DFT results

SrO2 [Cmcm], -3% uniaxial strain along [100] by DFT-LDA -> calculated band gap Eg 2.5 eV
CoPt2Ni [P2/m, No. 10] by LAK -> calculated band gap Eg 0.0 eV